First-principles data

[r2SCAN+rVV10] Ba3ScTe5 (P63/mcm): Ba 5p orbital occupancy per atom = 6.0, occupied Ba 5p band center relative to the Fermi level = -13.91 eV, Sc 3d orbital occupancy per atom = 1.6, Te 5s orbital occupancy per atom = 1.8, occupied Te 5s band center relative to the Fermi level = -10.95 eV, Te 5p orbital occupancy per atom = 5.1
[r2SCAN] Sr4Mg3F14 (P-62m): F 2p orbital occupancy per atom = 5.8, centre of gravity of the occupied F 2p states with respect to the top of the valence band = -1.08 eV